Q: What does HISS give for interstitial oxygen near the interface between amorphous SiO2 and amorphous InGaZnO4 in model 2 (host: amorphous InGaZnO4, depth from interface 2: 1.1 Å, coordination at charge +2: 2 In + 1 Zn, at charge -2: 2 In + 1 Zn) (remark: one site in one model; a metastable level in HSE06; the glass itself may hold the carrier; the defect moves or rebonds away from this site; not converged with the cell's size; the same calculation in HSE06 missed its lab check)?
A: The E(0/-1) − EV, with EV of amorphous InGaZnO4 is 2.71 eV.

Q: What does rev-vdW-DF2 give for the transition state for diffusion of O into the ferromagnetic Ni(111) surface (O coverage 2.1 atoms/nm², between the most stable subsurface sites at depths of up to 2.15 Å and 2.15–4.3 Å)?
A: The perpendicular height of oxygen measured from the outermost atoms of the clean surface is -1.80 Å, the minimum O–Ni interatomic distance is 1.73 Å, the Bader charge on O is -0.90 e and the change in the slab's magnetic moment is -0.9 μB.

Task: estimate the DFT (r2SCAN) result for Mg/Si co-substituted GaN in the layered hexagonal phase, kept flat, with cation-site fractions of 16.7% and 16.7%, respectively (unstressed, disorder represented by a single Ga32Mg8Si8N48 quasirandom cell) (remark: not checked against measurements).
Answer: energy relative to the wurtzite phase 433.0 meV per formula unit

Task: estimate the dielectric-dependent range-separated hybrid r2SCAN result for an adatom of Au on free-standing puckered monolayer GeSe (remark: such values missed their lab check).
Answer: (+/0) donor level above the valence band 1.04 eV, (+/0) donor level below the conduction band 1.62 eV, (+1/0) transition level referenced to vacuum -4.48 eV, (0/-) acceptor level above the valence band 1.42 eV, (0/-) acceptor level below the conduction band 1.23 eV and (0/-1) transition level referenced to vacuum -4.09 eV

Q: What does DFT (LDA) give for a 2D Ga2Se3 monolayer of the α-In2Se3 structure type (under +4% biaxial strain, relaxed from a polar initial structure, fourfold-coordinated metal at the bottom and sixfold-coordinated metal on top) (remark: not checked against measurements)?
A: The VBM relative to the vacuum level above is -6.453 eV and the vacuum-aligned CBM (top-side vacuum reference) is -5.732 eV.

Q: What does ωB97X-D3(BJ) give for gaseous GaCl2(OH) (name: dichloro(hydroxo)gallium)?
A: The zero-point vibrational energy (ZPVE) is 0.448 eV, the lowest vibrational frequency in the harmonic approximation is 126 cm⁻¹ and the harmonic wavenumber of the highest-frequency mode is 3893 cm⁻¹.

Task: estimate the ωB97X-D3(BJ) result for gaseous MnO2Cl⁺ (doublet, cation of: chlorodioxomanganese).
Answer: distance from central Mn to ligand O 1.571 Å, Mn-Cl internuclear distance 2.017 Å, Cl–Mn–O valence angle 120 degrees and angle subtended at Mn by two O atoms 117 degrees

Task: estimate the CCSD(T)//ωB97X-D3(BJ) result for gaseous SeCl(NEtMe) (name: chloro(ethylmethylamido)selenium) (remark: not checked against measurements; the ion is at best metastable).
Answer: ionization energy (adiabatic) 8.10 eV

Q: What does rev-vdW-DF2//r2SCAN+rVV10 give for the reaction O-H* + MoCl5 → O-MoCl4* + HCl at a full inhibitor layer of ethanethiol (bound by EtSH + OH* → C2H5S* + H2O; 4.5 per nm²) on a-Al2O3 with an OH site density of 7.2 sites/nm² (supercell area of 1.11 nm²) (remark: not checked against measurements; an unconfirmed saddle; one patch of a glass that a learned potential made; the slab has a lower form)?
A: The ΔETS (vs. separated reactants) is 1.09 eV, the activation energy from the adsorbed state is 2.14 eV and the change in transition-state energy on inhibition, inhibited minus uninhibited, most favourable site on each surface is 2.11 eV.

Q: What does DFT (LDA) give for P42/nmc tetragonal ZrO2, Be on 3.12% of cation sites, compensating O vacancies on 1.56% of O sites (unstressed, disorder represented by a single Zr31BeO63 quasirandom cell) (remark: the same calculation in r2SCAN+rVV10 missed its lab check; the cell is held, and may deform if free)?
A: The mean static dielectric constant at fixed strain is 37.5, the lowest principal static dielectric constant at constant strain is 22.4, the intermediate principal value of the clamped static dielectric tensor is 43.5 and the maximum principal static dielectric constant, strain-clamped is 46.6.

Q: What does r2SCAN+rVV10 give for the etch step (*Si)3Si• + CF4(g) → (*Si)3SiF + CF3(g) (the dangling bond taking F from CF4) on Si(111), with one F on each top Si atom (1.15 nm² cell) (remark: this method missed its lab check on barriers; semilocal DFT tends to lower or remove radicals' barriers)?
A: The activation barrier relative to the adsorbed state is 1.14 eV, the apparent activation barrier relative to the separated reactants is 0.96 eV, the ETS − E_products(ads) is 1.35 eV and the effective activation energy Ea,eff (largest uphill climb from any state to a later one, desorption included) is 1.14 eV.

Q: What does DFT (PBEsol) give for Ca-substituted wurtzite AlN, 6.25% on cation sites, with 2.08% of N sites vacant to compensate (unstressed, disorder represented by a single Al45Ca3N47 quasirandom cell) (remark: the same calculation in r2SCAN+rVV10 missed its lab check)?
A: The electromechanical coupling coefficient k_t² is 17.2 %.

Task: estimate the LAK on r2SCAN geometries result for an O atom (bonded to 1 In, 1 Ga and 2 Zn at 1.87 to 2.43 Å) in amorphous-phase InGaZnO4 (quenched sample no. 8, free of defects) (remark: such values missed their lab check; a learned potential made the glass).
Answer: ¹⁷O NMR quadrupolar coupling parameter C_Q -3.14 MHz

Task: estimate the optB88-vdW//rev-vdW-DF2 result for Co(cyclo[CCHCHCHCH])(CO)2 adsorbed on Al/Co-terminated CoAl(110) (remark: the same calculation in rev-vdW-DF2 missed its lab check).
Answer: formation energy referenced to solid Co and gas-phase CH4, H2O and H2 7.18 eV

Q: What does binary-encounter-Bethe (BEB) theory on Hartree-Fock orbitals with an ωB97M-V threshold give for gaseous AlEt3 (name: triethylaluminium) (remark: not checked against measurements)?
A: The kiz (Maxwellian, Te = 2 eV) is 6.1e-16 m³/s, the kiz (Maxwellian, Te = 3 eV) is 4.5e-15 m³/s, the kiz (Maxwellian, Te = 5 eV) is 2.8e-14 m³/s and the kiz (Maxwellian, Te = 10 eV) is 1.5e-13 m³/s.

Task: estimate the r2SCAN with spin–orbit coupling result for SrAu2Sn2 in P4/nmm, #129 (r2SCAN-optimized geometry).
Answer: (ρ₀λ)_a, constant mean free path 13.9 ×10⁻¹⁶ Ω m², resistivity–mean free path product for transport along c, constant-λ approximation 26.8 ×10⁻¹⁶ Ω m² and ρ0λ from the directionally averaged conductivity in the constant-mean-free-path approximation 16.5 ×10⁻¹⁶ Ω m²

Task: estimate the r2SCAN on r2SCAN+rVV10 geometries result for a C atom (bonded to 2 H, N and C; one of 6 alike) of gaseous tris(diethylamido)gallium (Ga(NEt2)3) (gas phase, single molecule).
Answer: Bader effective charge of carbon in the ground state 0.40 e, final-state partial charge on C from Bader analysis, including the charge of the core hole -0.73 e and highest minus lowest initial-state C 1s core-level shift (CLS) among like atoms 0.13 eV

Task: estimate the transition-state theory on r2SCAN+rVV10 result for isolated Ir(ads) on biaxially strained Cu(100) (ε = −1.5%, compressive) (remark: not checked against measurements; the prefactor is assumed, and may be tenfold off).
Answer: exchange frequency per pathway with a surface atom at 25 °C 0.0036 s⁻¹, exchange frequency per pathway with a surface atom at 100 °C 3.6 s⁻¹, exchange frequency per pathway with a surface atom at 250 °C 9400 s⁻¹ and exchange frequency per pathway with a surface atom at 400 °C 740000 s⁻¹

Q: What does hybrid DFT (HSE06) give for cation–anion co-doped tetragonal ZrO2 (P42/nmc) with Sc on 6.25% of cation sites and F on 3.12% of anion sites (unstressed, disorder represented by a single Zr30Sc2O62F2 quasirandom cell) (remark: not checked against measurements)?
A: The calculated energy gap (counting any defect levels) is 5.77 eV.

Task: estimate the DFT (r2SCAN) result for an O vacancy near the interface of a Hf0.5Zr0.5O2 and SiO2 bilayer on Si(001), Hf0.5Zr0.5O2 outermost (0.1 Å into the amorphous SiO2 from interface 2, the first interface of SiO2 with Hf0.5Zr0.5O2, total charge +1, reaction: H in the O vacancy → the vacancy + H on a nearby anion) (remark: one path at one site in one model; the products have a lower arrangement; not checked against measurements).
Answer: energy of the transition state relative to the final state 0.09 eV and reaction energy, ΔE 2.07 eV

Q: What does rev-vdW-DF2//r2SCAN+rVV10 give for the reaction F* + MoCl5 → Cl* + MoFCl4 on a-SiO2 surface covered with fluorine at 4.1 atoms/nm² (supercell area of 1.45 nm²) (remark: not checked against measurements; one patch of a glass that a learned potential made; the slab has a lower form)?
A: The E(adsorbed products) − E(separated reactants) is 0.24 eV, the reaction energy between isolated reactants and isolated products is 0.42 eV and the desorption energy of the gaseous by-product is 0.18 eV.

Q: What does ωB97M-V//ωB97X-D3(BJ) give for gaseous SnMe3Br (name: bromotrimethyltin)?
A: The cation relaxation energy (E_relaxed − E_neutral geometry) is -0.61 eV.

Q: What does DD-RSH-CAM give for As on Ge's site in cristobalite-like GeSe2 in I-42d (remark: a charge may not be stable; this method missed its lab check on levels)?
A: The ZPL energy for hole capture by the 0 charge state is 1.45 eV, the reorganization energy for hole capture by the q = 0 defect is 0.67 eV, the mean phonon energy ħω for hole capture at q = 0 is 18 meV, the lower bound on the electron–phonon coupling strength (Huang–Rhys S) for hole capture at defect charge 0 is 36.9, the classical activation barrier to radiationless hole capture at a centre of charge 0 is 0.22 eV and the luminescence band maximum for radiative capture of a hole by the defect with charge 0 is 0.78 eV.

Task: estimate the DFT (r2SCAN) result for Si on the vanadium site in V2AlC in P6_3/mmc, #194 (remark: not checked against measurements).
Answer: dissolution energy of Si with elemental bulk Si and V as reference states 2.89 eV

Task: estimate the scalar-relativistic MP2 result for the Rb–Cd pair (neutral atoms, isolated) (lowest electronic state found, unrestricted calculation) (remark: unlike r2SCAN's).
Answer: 2M_S at R = 0.4 Å 1 and 2M_S at R = 0.5 Å 1

Task: estimate the ωB97X-D3(BJ) result for gaseous BMe3(NCMe) (name: (acetonitrile)trimethylboron).
Answer: B Hirshfeld charge 0.07 e, Hirshfeld charge on each CH3 ligand -0.14 e and Hirshfeld charge on the acetonitrile ligand 0.35 e

Q: What does DFT (LDA) give for Mn at the Σ5 (310)[001] symmetric tilt grain boundary in bcc Mo (dopant on Mo site, 1.27 dopant atoms/nm²) (remark: the functionals differ on the solute's moment)?
A: The manganese solute magnetic moment is 1.71 Bohr magnetons.

Task: estimate the DFT (r2SCAN) result for a Zn atom (bonded to 4 O; 2.45 Å from the defect) at interstitial H (charge +1; as a hydroxyl; nearest metals Ga at 2.4 Å, Zn at 2.5 Å, Ga at 2.9 Å, In at 3.0 Å and In at 3.0 Å) in amorphous In-Ga-Zn oxide (In:Ga:Zn = 1:3:2) (remark: not checked against measurements; a learned potential made the glass; without the cell's charged background, about 0.2 eV higher per unit of positive charge; with the core hole its sign may differ).
Answer: Zn 1s binding energy shift without final-state effects, relative to the Zn average in the defect-free film 0.06 eV and initial-state Zn 1s core-level binding energy shift relative to the same atom in the defect-free structure 0.50 eV

Task: estimate the DFT (PBEsol) result for Ta on the Si site at the (112)[1-10] symmetric tilt grain boundary in C11b MoSi2 (areal solute density 1/0.82 nm⁻²) (remark: not checked against measurements).
Answer: ΔW_sep per solute atom (Rice-Wang), solute at the most stable site of either fracture surface, negative for embrittlement 0.39 eV

Task: estimate the r2SCAN+rVV10 result for lutetium-doped wurtzite Al0.67Sc0.33N (12.5% of cation sites) (unstressed, disorder represented by a single Al26Sc16Lu6N48 quasirandom cell).
Answer: mean qB(Al) 2.49 e, mean qB(Sc) 1.88 e, mean qB(Lu) 1.93 e and mean qB(N) -2.22 e

Task: estimate the HSE06 on r2SCAN+rVV10 geometries result for monoclinic P21/c ZrO2 with 18.8% cation-site Bi doping and 4.69% of O sites vacant for charge compensation (unstressed, disorder represented by a single Zr26Bi6O61 quasirandom cell) (remark: not checked against measurements; a more distorted form of the stress-free polar phase is lower).
Answer: energy relative to the polar orthorhombic Pca2_1 phase -5.8 meV per formula unit

Task: estimate the r2SCAN+rVV10 with PBEsol's Born charges and ε∞ result for perovskite-type SrTiO3 (single-domain I4cm film, (001) orientation, biaxial strain of -0.5%, a ≤ b in pseudocubic notation, fixed cell at 0 K) (remark: this method missed its lab check; functionals disagree over twofold along one direction; functionals disagree on whether it's polar; the cell is polar, so this may be a frozen ferroelectric's response; omits the quantum motion that keeps real SrTiO3 non-polar).
Answer: mean static relative permittivity 530, static εr perpendicular to the film surface 202, static εr (E ∥ a) 700, static dielectric constant along b 700 and static relative permittivity along the c axis 202